DFT results

Rb3K3CoF8 (space group R-3m) was studied in r2SCAN+U, where its electron density of states mass equals 0.43 m_e, its effective density of conduction states at 300 K equals 7e+18 per cm³, its distance to the next conduction band of its spin equals 0.36 eV, its distance to the conduction bottom of the other spin equals 0.06 eV, its hole density of states mass equals 24 m_e and its effective density of valence states at 300 K equals 3e+21 per cm³.